{"formula": "BN in the cubic F-43m structure with 1.56% of the B atoms replaced by C (1.3×10²¹ cm⁻³)", "case": "ordered neutral dopants, r2SCAN lattice parameters of the pristine host, site symmetry 3m, spin-orbit coupling neglected", "xc": "HSE06 on r²SCAN geometries", "remark": "not checked against measurements", "calculated mean energy of the majority-spin C p level in the gap (above the valence band edge) [eV]": 3.52, "calculated bottom of the majority-spin C p level in the gap (above the valence band edge) [eV]": 3.33, "calculated top of the majority-spin C p level in the gap (above the valence band edge) [eV]": 3.65, "filling of the majority-spin C p level in the gap [%]": 100, "share on C of the majority-spin C p level in the gap [%]": 45}